RPBE//rev-vdW-DF2 gives the reaction Co(acac)2* → Co(acac)* + acac* on Al/Co-terminated CoAl(110) (acac: acetylacetonate) an energy of the activated complex relative to the reactant in the gas phase of 1.03 eV. LAK on r²SCAN geometries gives an O atom (bonded to 3 In; 3.50 Å from the defect) at interstitial H (charge -1; as a hydroxyl; nearest metals Zn at 2.5 Å, Zn at 2.7 Å, In at 2.8 Å, In at 2.8 Å and In at 3.0 Å) in amorphous ternary oxide containing indium and zinc in a mole ratio of 1 to 1 (remark: such values missed their lab check; a learned potential made the glass; it may ionize in a larger cell; metals trap two of the electrons, and in HSE06 such forms are almost never as stable as charge +1) a ¹⁷O quadrupole coupling constant (C_Q) of 4.71 MHz. collision-limit rate theory on PBE0-D3(BJ)//ωB97X-D3(BJ) predicts that the gas-phase ligand exchange NbHF4 + AlH3 → NbH2F3 + AlH2F (remark: not checked against measurements; no saddle was found, and the real rate may be far lower; the pair may be trapped as a complex) has a base-10 logarithm of an upper limit to the limiting high-pressure rate constant k∞ in cm³ molecule⁻¹ s⁻¹ at 100 °C of -9.4, a base-10 logarithm of an upper limit to the limiting high-pressure rate constant k∞ in cm³ molecule⁻¹ s⁻¹ at 200 °C of -9.3, a base-10 logarithm of an upper limit to the limiting high-pressure rate constant k∞ in cm³ molecule⁻¹ s⁻¹ at 300 °C of -9.3 and a base-10 logarithm of an upper limit to the limiting high-pressure rate constant k∞ in cm³ molecule⁻¹ s⁻¹ at 400 °C of -9.2. rev-vdW-DF2//r²SCAN+rVV10 gives the reaction Ga(CH3CN)* + 3 F* → Ga vacancy + GaF3(CH3CN)(g) at a top Ga atom (originally bonded to 5 F) on GaF3(01-12) slab at its fivefold-coordinated site (lateral cell area of 2.01 nm²) (remark: not checked against measurements) an E_des of the etch product of 4.29 eV.